SG4 predicts that Ta6MoW3 [Amm2] has a cell volume per atom of 16.8 Å^3/atom.
r²SCAN gives Si7Ge9 [P3m1] (ε = +2.4% along [0001], all other strain components zero) a mean NN distance of 2.416 angstrom, a min. Si–1NN distance of 2.396 angstrom and a longest center-to-vertex distance in the Si coordination polyhedron of 2.458 angstrom.
LDA gives Ni2CuIn [P4/mmm] a cell volume per atom of 12.4 Å^3/atom.
WC predicts that B2NP [R3m] (+4.5% biaxial strain in the (10-10) plane) has an energy relative to the unstrained structure of 56.35 meV/atom and a mean in-plane stress σ∥ (positive = tensile) of 20.86 GPa.
MVS gives Sc3Co [P63/mmc] a DOS within ~0.2 eV of EF of 1.352 states/eV per atom.
r²SCAN predicts that TaCo [Cmcm] has a DOS within ~0.2 eV of EF of 0.415 states/eV per atom, a mean magnitude of the group velocity on the Fermi surface of 3.052 10⁵ m/s, a directionally averaged bare plasma frequency of 3.193 eV and a ρ0λ averaged over transport directions of 21.73 10⁻¹⁶ Ω m².
AM05 predicts that Ca4Zn2SbAsBi2 [Cm] (remark: doubtful: the gap is so narrow that the bands may be inverted) has an orientationally averaged effective hole mass (harmonic average) of 0.115 m_0.
r²SCAN+rVV10 predicts that Au2Ga2P2SbAs [P2] has a DOS within ~0.2 eV of EF of 0.298 states/eV per atom.